Relaxed structures from a DFT study of C at the coincidence interface of Ir(111) with N-terminated WC-type TaN(0001)

They can include metastable forms and reference structures, such as a clean host or a free molecule. Learned potentials proposed many of the starting structures, and made any amorphous part.

A periodic cell (CIr92N52Ta39), relaxed in r2SCAN with the first 42 atoms held:
184
Lattice="10.8748 0 0 -5.4374 9.4178 0 -0.4424 0.3898 22.8331" pbc="T T T"
Ta 2.518 2.429 19.241
Ta 5.437 3.144 19.211
Ta 8.373 3.817 19.227
Ta 0.431 4.548 19.25
Ta 3.359 5.335 19.235
Ta 6.307 6.026 19.199
Ta -1.634 6.714 19.235
Ta -3.7 8.926 19.242
Ta 7.546 0.942 19.285
Ta -0.363 1.655 19.287
Ta 1.271 7.481 19.29
Ta 4.24 8.224 19.278
Ta -0.823 9.672 19.267
N 5.052 4.891 20.339
N -2.933 5.482 20.339
N 4.171 2.059 20.404
N 7.041 2.669 20.366
N -0.926 3.288 20.415
N 2.119 4.188 20.413
N -0.013 6.172 20.416
N 3.01 7.044 20.401
N 6.004 7.678 20.366
N -2.02 8.349 20.378
N 9.274 0.473 20.512
N 1.413 1.151 20.454
N 0.789 9.212 20.477
Ir 5.238 0.463 22.201
Ir -0.283 5.341 22.249
Ir -0.427 0.524 22.306
Ir 2.227 0.54 22.324
Ir 7.886 0.484 22.339
Ir 3.841 2.701 22.312
Ir 6.597 2.845 22.31
Ir -1.568 2.986 22.341
Ir 2.414 5.045 22.276
Ir 5.122 5.132 22.324
Ir -3.023 5.276 22.327
Ir 3.671 7.456 22.255
Ir -4.503 7.576 22.338
Ir -1.763 7.695 22.265
Ir 1.035 7.58 22.386
Ir 1.052 2.857 22.463
Ir -1.252 8.753 1.647
Ir 0.111 1.693 1.718
Ir 2.856 1.652 1.712
Ir 5.596 1.657 1.663
Ir 8.307 1.703 1.681
Ir 1.481 4.049 1.7
Ir 4.216 3.993 1.666
Ir 6.933 4.039 1.652
Ir -1.233 4.089 1.682
Ir -2.617 6.414 1.664
Ir 0.102 6.418 1.679
Ir 2.83 6.352 1.665
Ir 5.53 6.364 1.664
Ir -4.007 8.734 1.688
Ir 1.493 8.748 1.683
Ir 4.193 8.728 1.686
Ir 1.478 0.9 3.918
Ir 4.21 0.887 3.879
Ir 6.918 0.897 3.893
Ir 9.625 0.906 3.911
Ir 2.846 3.231 3.881
Ir 5.56 3.24 3.879
Ir 0.112 3.266 3.898
Ir 8.267 3.259 3.88
Ir -1.256 5.618 3.893
Ir 1.484 5.592 3.898
Ir 4.191 5.584 3.883
Ir 6.902 5.602 3.886
Ir 5.539 7.946 3.898
Ir -2.602 7.964 3.885
Ir 0.121 7.961 3.924
Ir 2.844 7.95 3.89
Ir 0.115 0.111 6.098
Ir 2.841 0.114 6.109
Ir 5.562 0.107 6.135
Ir -1.257 2.474 6.125
Ir 1.468 2.469 6.125
Ir 4.199 2.465 6.125
Ir 6.911 2.462 6.12
Ir -2.617 4.833 6.126
Ir 0.106 4.822 6.106
Ir 2.823 4.813 6.123
Ir 5.554 4.805 6.12
Ir -3.966 7.173 6.104
Ir -1.252 7.18 6.113
Ir 1.468 7.167 6.112
Ir 4.195 7.153 6.112
Ir 2.831 9.507 6.11
Ir 8.228 1.647 8.326
Ir 0.061 1.685 8.319
Ir 2.832 1.706 8.328
Ir 1.413 4.049 8.349
Ir 6.896 4.033 8.301
Ir -1.307 4.077 8.342
Ir 2.806 6.347 8.34
Ir 0.119 6.386 8.292
Ir 4.205 8.702 8.3
Ir -3.955 8.751 8.305
Ir -1.212 8.772 8.336
Ir 5.575 1.673 8.363
Ir 4.18 4.016 8.37
Ir 5.558 6.329 8.36
Ir -2.606 6.434 8.374
Ir 1.479 8.662 8.385
Ir 5.637 7.916 10.435
Ir -2.543 8.132 10.441
Ir 6.848 0.646 10.548
Ir 9.562 0.798 10.462
Ir 1.424 0.948 10.461
Ir 4.203 1.105 10.499
Ir 8.033 3.147 10.52
Ir -0.095 3.259 10.482
Ir 2.634 3.339 10.505
Ir 4.313 5.43 10.51
Ir 2.982 7.763 10.48
Ir -1.006 6.015 10.571
C -2.566 4.982 11.138
N 5.067 4.86 12.245
N 4.258 1.932 12.297
N 7.143 2.685 12.293
N 2.17 4.066 12.306
N -2.963 5.487 12.292
N 0.022 6.277 12.27
N 2.929 7.08 12.325
N 0.907 9.221 12.293
N 9.296 0.513 12.413
N 1.322 1.167 12.421
N -0.657 3.305 12.39
N 5.889 7.698 12.382
N -2.097 8.405 12.355
Ta 5.484 3.159 13.447
Ta 3.384 5.345 13.442
Ta 1.254 7.494 13.449
Ta -0.795 9.645 13.445
Ta 7.563 0.987 13.484
Ta 2.586 2.417 13.476
Ta 8.445 3.818 13.512
Ta 0.482 4.617 13.457
Ta 6.277 6.016 13.506
Ta -1.626 6.744 13.495
Ta 4.213 8.209 13.516
Ta -3.728 8.9 13.522
Ta -0.36 1.674 13.561
N 5.046 4.832 14.942
N -2.881 5.528 14.948
N 9.228 0.475 15.012
N 1.299 1.198 15.005
N 4.221 1.931 14.951
N 7.153 2.645 14.959
N -0.798 3.362 14.995
N 2.13 4.112 14.951
N 0.036 6.273 14.958
N 2.955 7.007 14.968
N 5.882 7.721 14.992
N -2.053 8.436 14.973
N 0.859 9.176 14.958
Ta 5.466 3.132 16.343
Ta 7.558 0.952 16.385
Ta -0.381 1.677 16.406
Ta 2.544 2.413 16.367
Ta 8.401 3.847 16.367
Ta 0.451 4.58 16.363
Ta 3.371 5.312 16.35
Ta 6.305 6.028 16.351
Ta -1.635 6.75 16.361
Ta 1.284 7.482 16.368
Ta 4.21 8.203 16.388
Ta -3.726 8.926 16.381
Ta -0.804 9.654 16.363
N 5.036 4.828 17.732
N -2.894 5.538 17.74
N 9.237 0.467 17.814
N 1.299 1.2 17.781
N 4.21 1.931 17.76
N 7.132 2.627 17.759
N -0.806 3.359 17.775
N 2.11 4.108 17.757
N 0.034 6.267 17.775
N 2.941 7.003 17.777
N 5.892 7.721 17.762
N -2.043 8.449 17.763
N 0.862 9.168 17.803

A periodic cell (CIr93N52Ta39), relaxed in r2SCAN with the first 42 atoms held:
185
Lattice="10.8748 0 0 -5.4374 9.4178 0 -0.4424 0.3898 22.8331" pbc="T T T"
Ta 2.518 2.429 19.241
Ta 5.437 3.144 19.211
Ta 8.373 3.817 19.227
Ta 0.431 4.548 19.25
Ta 3.359 5.335 19.235
Ta 6.307 6.026 19.199
Ta -1.634 6.714 19.235
Ta -3.7 8.926 19.242
Ta 7.546 0.942 19.285
Ta -0.363 1.655 19.287
Ta 1.271 7.481 19.29
Ta 4.24 8.224 19.278
Ta -0.823 9.672 19.267
N 5.052 4.891 20.339
N -2.933 5.482 20.339
N 4.171 2.059 20.404
N 7.041 2.669 20.366
N -0.926 3.288 20.415
N 2.119 4.188 20.413
N -0.013 6.172 20.416
N 3.01 7.044 20.401
N 6.004 7.678 20.366
N -2.02 8.349 20.378
N 9.274 0.473 20.512
N 1.413 1.151 20.454
N 0.789 9.212 20.477
Ir 5.238 0.463 22.201
Ir -0.283 5.341 22.249
Ir -0.427 0.524 22.306
Ir 2.227 0.54 22.324
Ir 7.886 0.484 22.339
Ir 3.841 2.701 22.312
Ir 6.597 2.845 22.31
Ir -1.568 2.986 22.341
Ir 2.414 5.045 22.276
Ir 5.122 5.132 22.324
Ir -3.023 5.276 22.327
Ir 3.671 7.456 22.255
Ir -4.503 7.576 22.338
Ir -1.763 7.695 22.265
Ir 1.035 7.58 22.386
Ir 1.052 2.857 22.463
Ir 6.936 4.042 1.648
Ir -1.246 8.754 1.639
Ir 0.122 1.696 1.709
Ir 2.861 1.654 1.703
Ir 5.603 1.659 1.653
Ir 8.315 1.71 1.673
Ir 1.485 4.05 1.692
Ir 4.22 3.995 1.658
Ir -1.228 4.094 1.676
Ir 2.838 6.348 1.659
Ir -2.612 6.417 1.66
Ir 0.104 6.415 1.671
Ir 5.537 6.365 1.659
Ir -3.999 8.736 1.683
Ir 4.202 8.731 1.679
Ir 1.502 8.751 1.674
Ir 1.486 0.904 3.907
Ir 4.221 0.887 3.865
Ir 6.931 0.897 3.875
Ir 9.639 0.909 3.886
Ir 2.859 3.232 3.87
Ir 5.57 3.244 3.874
Ir 0.123 3.28 3.876
Ir 8.273 3.265 3.877
Ir -1.248 5.629 3.893
Ir 1.498 5.597 3.887
Ir 4.206 5.588 3.878
Ir 6.913 5.608 3.878
Ir -2.587 7.969 3.883
Ir 0.14 7.968 3.892
Ir 2.857 7.958 3.864
Ir 5.553 7.952 3.891
Ir 0.132 0.123 6.088
Ir 2.854 0.125 6.098
Ir 5.581 0.107 6.106
Ir 8.297 0.106 6.091
Ir -1.23 2.493 6.077
Ir 1.465 2.484 6.103
Ir 4.196 2.47 6.096
Ir 6.924 2.481 6.114
Ir -2.602 4.836 6.119
Ir 0.117 4.837 6.1
Ir 2.835 4.813 6.103
Ir 5.564 4.811 6.11
Ir -3.943 7.183 6.097
Ir -1.233 7.195 6.111
Ir 1.488 7.152 6.074
Ir 4.214 7.16 6.087
Ir 1.578 8.63 8.237
Ir 0.067 1.704 8.302
Ir 2.802 1.728 8.307
Ir 5.534 1.684 8.3
Ir 8.23 1.663 8.27
Ir 4.183 3.996 8.327
Ir 6.888 4.038 8.342
Ir 1.422 4.061 8.331
Ir 2.853 6.316 8.333
Ir 5.589 6.346 8.323
Ir 0.147 6.397 8.31
Ir -2.543 6.452 8.336
Ir 4.241 8.691 8.283
Ir -3.927 8.774 8.294
Ir -1.162 8.8 8.349
Ir -1.286 4.096 8.356
C 7.626 1.317 10.153
Ir 5.63 7.947 10.45
Ir 9.55 0.776 10.482
Ir 1.406 0.971 10.45
Ir 4.056 1.173 10.518
Ir -0.098 3.292 10.495
Ir 2.612 3.382 10.513
Ir 4.405 5.388 10.513
Ir 7.106 5.666 10.524
Ir -1.002 5.908 10.517
Ir 2.998 7.708 10.471
Ir -2.537 8.106 10.456
Ir 0.838 9.457 10.477
Ir 8.053 3.169 10.584
N 4.233 1.926 12.332
N 7.166 2.672 12.343
N 2.139 4.057 12.315
N 5.026 4.794 12.3
N -2.949 5.542 12.344
N -0.011 6.256 12.252
N 2.896 7.067 12.333
N 9.207 0.502 12.428
N 1.285 1.16 12.423
N -0.723 3.309 12.381
N 5.838 7.774 12.418
N -2.143 8.39 12.382
N 0.915 9.198 12.402
Ta 3.365 5.33 13.446
Ta 2.563 2.4 13.496
Ta 5.482 3.129 13.477
Ta 8.408 3.839 13.494
Ta 0.465 4.59 13.452
Ta 6.265 6.01 13.478
Ta -1.646 6.714 13.476
Ta 1.231 7.458 13.479
Ta 4.179 8.207 13.532
Ta -3.746 8.915 13.546
Ta -0.819 9.629 13.473
Ta 7.545 0.988 13.573
Ta -0.394 1.67 13.553
N 9.22 0.473 15.026
N 1.287 1.195 15.01
N 4.205 1.917 14.971
N 7.135 2.653 14.992
N -0.806 3.356 14.994
N 2.123 4.104 14.954
N 5.042 4.828 14.953
N -2.9 5.525 14.966
N 0.022 6.252 14.961
N 2.939 6.995 14.977
N 5.871 7.713 14.999
N -2.062 8.433 14.985
N 0.843 9.156 14.992
Ta 7.548 0.95 16.406
Ta -0.389 1.675 16.408
Ta 2.535 2.408 16.374
Ta 5.456 3.128 16.355
Ta 8.392 3.845 16.372
Ta 0.442 4.572 16.363
Ta 3.363 5.306 16.355
Ta 6.296 6.024 16.355
Ta -1.646 6.744 16.363
Ta 1.273 7.472 16.379
Ta 4.202 8.198 16.396
Ta -3.734 8.921 16.388
Ta -0.813 9.646 16.377
N 5.029 4.828 17.735
N -2.899 5.536 17.741
N 9.234 0.465 17.82
N 1.291 1.198 17.783
N 4.202 1.927 17.767
N 7.127 2.628 17.767
N -0.811 3.357 17.776
N 2.103 4.106 17.759
N 0.027 6.261 17.776
N 2.936 6.998 17.78
N 5.885 7.718 17.764
N -2.05 8.444 17.766
N 0.857 9.162 17.813

A periodic cell (CIr93N52Ta39), relaxed in r2SCAN with the first 42 atoms held:
185
Lattice="10.8748 0 0 -5.4374 9.4178 0 -0.4424 0.3898 22.8331" pbc="T T T"
Ta 2.518 2.429 19.241
Ta 5.437 3.144 19.211
Ta 8.373 3.817 19.227
Ta 0.431 4.548 19.25
Ta 3.359 5.335 19.235
Ta 6.307 6.026 19.199
Ta -1.634 6.714 19.235
Ta -3.7 8.926 19.242
Ta 7.546 0.942 19.285
Ta -0.363 1.655 19.287
Ta 1.271 7.481 19.29
Ta 4.24 8.224 19.278
Ta -0.823 9.672 19.267
N 5.052 4.891 20.339
N -2.933 5.482 20.339
N 4.171 2.059 20.404
N 7.041 2.669 20.366
N -0.926 3.288 20.415
N 2.119 4.188 20.413
N -0.013 6.172 20.416
N 3.01 7.044 20.401
N 6.004 7.678 20.366
N -2.02 8.349 20.378
N 9.274 0.473 20.512
N 1.413 1.151 20.454
N 0.789 9.212 20.477
Ir 5.238 0.463 22.201
Ir -0.283 5.341 22.249
Ir -0.427 0.524 22.306
Ir 2.227 0.54 22.324
Ir 7.886 0.484 22.339
Ir 3.841 2.701 22.312
Ir 6.597 2.845 22.31
Ir -1.568 2.986 22.341
Ir 2.414 5.045 22.276
Ir 5.122 5.132 22.324
Ir -3.023 5.276 22.327
Ir 3.671 7.456 22.255
Ir -4.503 7.576 22.338
Ir -1.763 7.695 22.265
Ir 1.035 7.58 22.386
Ir 1.052 2.857 22.463
Ir 6.93 4.03 1.65
Ir -1.253 8.741 1.645
Ir 2.855 1.639 1.704
Ir 5.596 1.646 1.653
Ir 0.111 1.674 1.712
Ir 8.306 1.695 1.672
Ir 1.477 4.038 1.692
Ir 4.214 3.981 1.661
Ir -1.236 4.079 1.677
Ir 2.832 6.338 1.663
Ir -2.615 6.403 1.662
Ir 0.099 6.403 1.676
Ir 5.53 6.353 1.662
Ir -4.007 8.72 1.684
Ir 1.495 8.739 1.68
Ir 4.194 8.715 1.676
Ir 1.468 0.88 3.896
Ir 4.205 0.869 3.872
Ir 6.909 0.873 3.886
Ir 9.615 0.885 3.898
Ir 0.11 3.237 3.879
Ir 2.843 3.211 3.874
Ir 5.557 3.222 3.876
Ir 8.263 3.24 3.877
Ir -1.258 5.594 3.897
Ir 1.482 5.571 3.895
Ir 4.189 5.563 3.879
Ir 6.901 5.582 3.876
Ir -2.598 7.944 3.884
Ir 0.125 7.946 3.897
Ir 2.837 7.929 3.878
Ir 5.543 7.923 3.9
Ir -1.259 2.437 6.098
Ir 1.465 2.437 6.11
Ir 4.195 2.438 6.116
Ir 6.905 2.444 6.115
Ir -2.615 4.801 6.12
Ir 0.097 4.781 6.086
Ir 2.819 4.782 6.115
Ir 5.547 4.781 6.11
Ir -3.959 7.145 6.109
Ir -1.252 7.148 6.107
Ir 1.477 7.139 6.102
Ir 4.192 7.13 6.088
Ir -5.327 9.499 6.078
Ir -2.609 9.509 6.092
Ir 0.114 9.499 6.113
Ir 2.83 9.491 6.101
Ir 0.173 6.292 8.246
Ir 0.054 1.638 8.298
Ir 8.219 1.641 8.323
Ir 2.819 1.673 8.315
Ir 5.55 1.688 8.326
Ir -1.294 4.014 8.333
Ir 1.407 3.99 8.348
Ir 4.159 3.963 8.349
Ir 6.89 4.004 8.346
Ir 2.842 6.286 8.344
Ir 5.564 6.31 8.32
Ir 1.52 8.639 8.328
Ir -3.964 8.743 8.28
Ir -1.195 8.713 8.337
Ir 4.194 8.668 8.285
Ir -2.59 6.358 8.356
C -0.02 8.725 10.026
Ir 5.604 7.912 10.443
Ir 9.539 0.773 10.459
Ir 1.401 0.935 10.455
Ir 4.211 0.983 10.525
Ir 8.025 3.121 10.517
Ir -0.125 3.175 10.473
Ir 2.62 3.333 10.536
Ir 4.344 5.392 10.504
Ir 7.029 5.622 10.54
Ir -0.449 6.896 10.55
Ir 2.977 7.727 10.482
Ir -2.683 8.079 10.485
Ir 6.874 0.581 10.596
N 4.243 1.953 12.282
N 7.165 2.706 12.285
N -0.712 3.39 12.343
N 2.141 4.1 12.307
N 5.033 4.832 12.286
N -2.918 5.586 12.309
N 0.073 6.323 12.312
N 9.31 0.542 12.427
N 1.294 1.178 12.421
N 2.922 7.113 12.355
N 5.826 7.786 12.42
N -2.14 8.429 12.391
N 0.951 9.249 12.4
Ta 3.38 5.352 13.449
Ta 4.636 0.254 13.477
Ta 7.572 1.027 13.512
Ta -0.358 1.736 13.545
Ta 2.578 2.438 13.477
Ta 5.481 3.157 13.463
Ta 8.428 3.891 13.451
Ta 0.486 4.631 13.468
Ta 6.298 6.039 13.466
Ta -1.63 6.765 13.496
Ta 1.269 7.526 13.529
Ta 4.193 8.239 13.542
Ta -3.726 8.94 13.542
N 5.052 4.844 14.944
N 9.234 0.504 15.017
N 1.298 1.224 15.005
N 4.216 1.943 14.955
N 7.148 2.668 14.962
N -0.794 3.394 14.979
N 2.136 4.131 14.956
N -2.885 5.552 14.95
N 0.042 6.293 14.976
N 2.959 7.024 14.987
N 5.885 7.733 14.998
N -2.053 8.463 14.989
N 0.857 9.2 15.002
Ta 5.468 3.147 16.345
Ta 7.56 0.972 16.396
Ta -0.381 1.698 16.402
Ta 2.543 2.428 16.37
Ta 8.4 3.865 16.356
Ta 0.452 4.596 16.365
Ta 3.375 5.325 16.356
Ta 6.306 6.04 16.351
Ta -1.635 6.765 16.365
Ta 1.284 7.497 16.392
Ta 4.213 8.218 16.397
Ta -3.726 8.942 16.387
Ta -0.804 9.67 16.378
N 5.037 4.838 17.733
N -2.894 5.545 17.737
N 9.241 0.479 17.817
N 1.296 1.211 17.781
N 4.208 1.941 17.764
N 7.134 2.642 17.759
N -0.81 3.371 17.771
N 2.109 4.117 17.759
N 0.032 6.274 17.781
N 2.945 7.011 17.784
N 5.892 7.728 17.764
N -2.044 8.456 17.767
N 0.864 9.179 17.813

A periodic cell (CIr93N52Ta39), relaxed in r2SCAN with the first 42 atoms held:
185
Lattice="10.8748 0 0 -5.4374 9.4178 0 -0.4424 0.3898 22.8331" pbc="T T T"
Ta 2.518 2.429 19.241
Ta 5.437 3.144 19.211
Ta 8.373 3.817 19.227
Ta 0.431 4.548 19.25
Ta 3.359 5.335 19.235
Ta 6.307 6.026 19.199
Ta -1.634 6.714 19.235
Ta -3.7 8.926 19.242
Ta 7.546 0.942 19.285
Ta -0.363 1.655 19.287
Ta 1.271 7.481 19.29
Ta 4.24 8.224 19.278
Ta -0.823 9.672 19.267
N 5.052 4.891 20.339
N -2.933 5.482 20.339
N 4.171 2.059 20.404
N 7.041 2.669 20.366
N -0.926 3.288 20.415
N 2.119 4.188 20.413
N -0.013 6.172 20.416
N 3.01 7.044 20.401
N 6.004 7.678 20.366
N -2.02 8.349 20.378
N 9.274 0.473 20.512
N 1.413 1.151 20.454
N 0.789 9.212 20.477
Ir 5.238 0.463 22.201
Ir -0.283 5.341 22.249
Ir -0.427 0.524 22.306
Ir 2.227 0.54 22.324
Ir 7.886 0.484 22.339
Ir 3.841 2.701 22.312
Ir 6.597 2.845 22.31
Ir -1.568 2.986 22.341
Ir 2.414 5.045 22.276
Ir 5.122 5.132 22.324
Ir -3.023 5.276 22.327
Ir 3.671 7.456 22.255
Ir -4.503 7.576 22.338
Ir -1.763 7.695 22.265
Ir 1.035 7.58 22.386
Ir 1.052 2.857 22.463
Ir 6.937 4.057 1.65
Ir -1.246 8.773 1.641
Ir 0.118 1.715 1.722
Ir 2.859 1.673 1.708
Ir 5.602 1.676 1.657
Ir 8.315 1.724 1.677
Ir 4.221 4.015 1.662
Ir -1.226 4.109 1.678
Ir 1.488 4.08 1.685
Ir -2.611 6.434 1.66
Ir 0.103 6.435 1.671
Ir 2.84 6.375 1.667
Ir 5.535 6.383 1.662
Ir -4 8.754 1.687
Ir 1.501 8.768 1.679
Ir 4.202 8.752 1.686
Ir 1.485 0.934 3.913
Ir 4.217 0.921 3.869
Ir 6.928 0.929 3.88
Ir 9.635 0.937 3.905
Ir 0.128 3.311 3.887
Ir 2.847 3.276 3.864
Ir 5.571 3.277 3.873
Ir 8.283 3.294 3.874
Ir 1.499 5.644 3.901
Ir 4.206 5.623 3.882
Ir 6.919 5.636 3.879
Ir -1.241 5.655 3.896
Ir -2.586 7.995 3.885
Ir 0.139 8.001 3.903
Ir 2.853 7.997 3.887
Ir 5.552 7.98 3.9
Ir 0.132 0.156 6.098
Ir 2.854 0.158 6.096
Ir 5.575 0.155 6.114
Ir 8.283 0.151 6.123
Ir -1.232 2.528 6.108
Ir 1.483 2.523 6.104
Ir 4.197 2.523 6.082
Ir 6.926 2.525 6.103
Ir -2.589 4.877 6.119
Ir 0.135 4.881 6.105
Ir 2.842 4.87 6.112
Ir 5.57 4.86 6.111
Ir -3.943 7.218 6.103
Ir -1.223 7.228 6.111
Ir 1.489 7.229 6.133
Ir 4.205 7.214 6.108
Ir 0.098 1.74 8.301
Ir 2.823 1.761 8.304
Ir 5.521 1.756 8.255
Ir 8.298 1.755 8.273
Ir 1.454 4.115 8.342
Ir 4.184 4.063 8.326
Ir 6.916 4.093 8.339
Ir 5.575 6.404 8.328
Ir -2.543 6.495 8.338
Ir 0.146 6.467 8.332
Ir -3.935 8.808 8.3
Ir -1.186 8.835 8.331
Ir 4.211 8.763 8.315
Ir -1.248 4.149 8.353
Ir 2.83 6.4 8.354
Ir 1.481 8.782 8.418
Ir 1.438 0.987 10.447
Ir 6.839 1.357 10.377
Ir -2.49 8.141 10.445
Ir 9.591 0.866 10.466
Ir 4.191 1.141 10.454
Ir 0.012 3.302 10.478
Ir 2.696 3.37 10.504
Ir 4.413 5.442 10.513
Ir 7.073 5.727 10.531
Ir -1.042 5.861 10.537
Ir 2.96 7.826 10.509
Ir 5.643 7.98 10.458
Ir 8.297 3.428 10.559
C 1.472 9.009 11.123
N 7.1 2.564 12.205
N 4.246 1.844 12.311
N 2.157 4.013 12.312
N 5.007 4.768 12.293
N -2.971 5.518 12.342
N -0.009 6.21 12.266
N 0.894 8.938 12.317
N 9.256 0.487 12.403
N 1.29 1.121 12.419
N -0.728 3.259 12.35
N 2.869 7.033 12.356
N 5.853 7.761 12.416
N -2.103 8.366 12.375
Ta 3.359 5.287 13.449
Ta 7.554 0.934 13.526
Ta 2.576 2.355 13.477
Ta 5.48 3.076 13.454
Ta 8.388 3.782 13.461
Ta 0.447 4.538 13.453
Ta 6.254 5.976 13.47
Ta -1.649 6.661 13.471
Ta 4.169 8.164 13.514
Ta -3.723 8.881 13.537
Ta -0.793 9.579 13.485
Ta -0.394 1.643 13.556
Ta 1.242 7.352 13.561
N 7.141 2.605 14.942
N 5.043 4.794 14.948
N 9.207 0.447 15.005
N 1.291 1.165 15.005
N 4.211 1.884 14.954
N -0.817 3.329 14.977
N 2.124 4.067 14.956
N -2.906 5.487 14.956
N 0 6.193 14.98
N 2.946 6.959 14.993
N 5.87 7.684 14.991
N -2.061 8.404 14.982
N 0.85 9.122 14.975
Ta 5.457 3.103 16.343
Ta 7.548 0.925 16.39
Ta -0.392 1.653 16.404
Ta 2.536 2.384 16.369
Ta 8.387 3.819 16.357
Ta 0.438 4.542 16.365
Ta 3.365 5.278 16.356
Ta 6.295 5.999 16.351
Ta -1.65 6.716 16.363
Ta 1.272 7.446 16.395
Ta 4.202 8.176 16.392
Ta -3.735 8.9 16.384
Ta -0.811 9.623 16.372
N 5.031 4.81 17.732
N -2.902 5.517 17.738
N 9.233 0.452 17.815
N 1.291 1.184 17.781
N 4.205 1.913 17.763
N 7.127 2.611 17.758
N -0.816 3.34 17.773
N 2.102 4.088 17.758
N 0.023 6.243 17.78
N 2.939 6.984 17.782
N 5.885 7.705 17.762
N -2.05 8.429 17.765
N 0.857 9.152 17.811

A periodic cell (CIr93N52Ta39), relaxed in r2SCAN with the first 42 atoms held:
185
Lattice="10.8748 0 0 -5.4374 9.4178 0 -0.4424 0.3898 22.8331" pbc="T T T"
Ta 2.518 2.429 19.241
Ta 5.437 3.144 19.211
Ta 8.373 3.817 19.227
Ta 0.431 4.548 19.25
Ta 3.359 5.335 19.235
Ta 6.307 6.026 19.199
Ta -1.634 6.714 19.235
Ta -3.7 8.926 19.242
Ta 7.546 0.942 19.285
Ta -0.363 1.655 19.287
Ta 1.271 7.481 19.29
Ta 4.24 8.224 19.278
Ta -0.823 9.672 19.267
N 5.052 4.891 20.339
N -2.933 5.482 20.339
N 4.171 2.059 20.404
N 7.041 2.669 20.366
N -0.926 3.288 20.415
N 2.119 4.188 20.413
N -0.013 6.172 20.416
N 3.01 7.044 20.401
N 6.004 7.678 20.366
N -2.02 8.349 20.378
N 9.274 0.473 20.512
N 1.413 1.151 20.454
N 0.789 9.212 20.477
Ir 5.238 0.463 22.201
Ir -0.283 5.341 22.249
Ir -0.427 0.524 22.306
Ir 2.227 0.54 22.324
Ir 7.886 0.484 22.339
Ir 3.841 2.701 22.312
Ir 6.597 2.845 22.31
Ir -1.568 2.986 22.341
Ir 2.414 5.045 22.276
Ir 5.122 5.132 22.324
Ir -3.023 5.276 22.327
Ir 3.671 7.456 22.255
Ir -4.503 7.576 22.338
Ir -1.763 7.695 22.265
Ir 1.035 7.58 22.386
Ir 1.052 2.857 22.463
Ir 6.936 4.039 1.648
Ir -1.247 8.752 1.64
Ir 0.116 1.694 1.716
Ir 2.86 1.652 1.706
Ir 5.603 1.656 1.654
Ir 8.314 1.705 1.668
Ir 1.485 4.048 1.696
Ir 4.22 3.992 1.661
Ir -1.23 4.088 1.679
Ir 2.836 6.349 1.664
Ir -2.612 6.414 1.658
Ir 0.104 6.414 1.676
Ir 5.533 6.363 1.66
Ir -4.002 8.732 1.686
Ir 1.501 8.749 1.677
Ir 4.198 8.729 1.674
Ir 1.482 0.901 3.903
Ir 4.218 0.888 3.869
Ir 6.925 0.892 3.884
Ir 9.628 0.901 3.9
Ir 2.853 3.23 3.877
Ir 5.568 3.239 3.877
Ir 0.119 3.266 3.89
Ir 8.27 3.255 3.877
Ir -1.249 5.616 3.89
Ir 1.491 5.592 3.898
Ir 4.197 5.583 3.881
Ir 6.907 5.6 3.87
Ir 2.848 7.949 3.875
Ir 5.545 7.944 3.891
Ir -2.592 7.966 3.877
Ir 0.14 7.967 3.899
Ir 0.123 0.111 6.078
Ir 2.842 0.118 6.09
Ir 5.577 0.107 6.117
Ir -1.248 2.465 6.099
Ir 1.476 2.469 6.112
Ir 4.208 2.466 6.114
Ir 6.921 2.467 6.112
Ir -2.602 4.823 6.109
Ir 0.113 4.815 6.093
Ir 2.833 4.812 6.117
Ir 5.556 4.803 6.108
Ir -3.948 7.178 6.095
Ir -1.237 7.186 6.07
Ir 1.485 7.167 6.114
Ir 4.206 7.159 6.093
Ir 2.844 9.512 6.108
Ir 0.074 1.685 8.301
Ir 2.842 1.707 8.325
Ir 8.235 1.659 8.329
Ir -1.287 4.035 8.326
Ir 1.428 4.037 8.342
Ir 4.182 4.003 8.341
Ir 6.894 4.02 8.34
Ir 5.579 6.345 8.329
Ir -2.616 6.386 8.279
Ir 0.215 6.352 8.301
Ir 4.218 8.7 8.296
Ir -3.973 8.786 8.281
Ir -1.174 8.858 8.3
Ir 5.589 1.697 8.364
Ir 2.858 6.331 8.353
Ir 1.543 8.68 8.365
C -1.148 7.234 9.455
Ir 1.417 0.968 10.447
Ir 9.578 0.809 10.473
Ir 4.214 1.15 10.51
Ir 7.992 3.098 10.533
Ir -0.112 3.229 10.472
Ir 2.633 3.348 10.525
Ir 4.391 5.412 10.514
Ir 2.982 7.78 10.48
Ir 5.64 7.932 10.452
Ir -2.57 8.152 10.52
Ir 6.875 0.642 10.565
Ir 7.07 5.61 10.551
Ir -0.986 5.774 10.676
N 4.254 1.935 12.314
N 7.147 2.684 12.297
N 2.14 4.072 12.312
N 5.017 4.81 12.302
N 0.028 6.254 12.311
N 2.908 7.083 12.323
N 0.892 9.207 12.29
N 9.291 0.511 12.417
N 1.306 1.157 12.425
N -0.693 3.326 12.381
N -2.937 5.525 12.35
N 5.847 7.779 12.421
N -2.125 8.417 12.409
Ta 4.639 0.231 13.462
Ta 7.553 0.981 13.488
Ta 2.574 2.413 13.482
Ta 5.478 3.141 13.479
Ta 8.414 3.839 13.494
Ta 0.469 4.598 13.494
Ta 3.361 5.335 13.451
Ta 6.271 6.017 13.475
Ta -1.64 6.72 13.492
Ta 1.245 7.493 13.463
Ta 4.18 8.207 13.531
Ta -0.377 1.69 13.553
Ta -3.738 8.921 13.557
N 9.217 0.477 15.011
N 1.291 1.201 15.01
N 4.213 1.925 14.962
N 7.141 2.644 14.964
N -0.805 3.363 14.995
N 2.13 4.109 14.959
N 5.045 4.834 14.951
N -2.896 5.526 14.966
N 0.024 6.264 14.974
N 2.942 7.004 14.973
N 5.874 7.716 14.998
N -2.059 8.435 14.991
N 0.85 9.171 14.964
Ta 7.552 0.953 16.388
Ta -0.389 1.679 16.407
Ta 2.539 2.412 16.373
Ta 5.461 3.13 16.351
Ta 8.394 3.845 16.368
Ta 0.445 4.578 16.372
Ta 3.366 5.311 16.355
Ta 6.299 6.026 16.355
Ta -1.642 6.748 16.369
Ta 1.276 7.48 16.375
Ta 4.203 8.202 16.393
Ta -3.731 8.926 16.39
Ta -0.809 9.652 16.371
N 5.031 4.829 17.734
N -2.898 5.536 17.741
N 9.234 0.467 17.815
N 1.293 1.201 17.783
N 4.205 1.929 17.764
N 7.13 2.627 17.761
N -0.811 3.358 17.776
N 2.107 4.106 17.76
N 0.031 6.267 17.779
N 2.937 7.002 17.779
N 5.886 7.721 17.764
N -2.046 8.448 17.767
N 0.86 9.167 17.806
